First-principles data

rutile O₂Sn, Ni dopant on a Sn site, charge -2, spin 1, about D2h symmetry, nucleus: Sn with 6 O at 1.99 to 2.09 Å, 3.67 Å from the atom with the most spin, mean of 4 alike
functional: r2SCAN on HSE06 geometries
remark: the isotropic part lacks core polarization
isotropic component of the tin-119 hyperfine tensor: -28.4 MHz
axial component b of the tin-119 hyperfine tensor (A∥ = A_iso + 2b): -1.50 MHz